Calculated properties

HSE06 run on O vacancy with added 2 H near the interface of Hf0.5Zr0.5O2/SiO2 on Si(001), 0.1 Å into the amorphous SiO2 from interface 2, the first interface of SiO2 with Hf0.5Zr0.5O2 (remark: one site in one model; not checked against measurements) finished: binding energy (positive if bound) relative to 2 separate atoms of interstitial H 2.1 Å into the amorphous SiO2 (Fermi level at the VBM of Si) = 0.41 eV, binding energy (positive if bound) relative to 2 separate atoms of interstitial H 2.1 Å into the amorphous SiO2 (Fermi level at mid-gap of Si) = 0.84 eV, binding energy (positive if bound) relative to 2 separate atoms of interstitial H 2.1 Å into the amorphous SiO2 (Fermi level at the CBM of Si) = 0.59 eV